Calculated properties

[PET-OMAD-S (machine-learned potential)] W2S5O (space group C2/m) (remark: doubtful: it relaxed to a cell whose proportions differ from the given one's by over 8%): transverse speed of sound in a polycrystal = 1.922 km/s, elastic Debye temperature = 219.4 K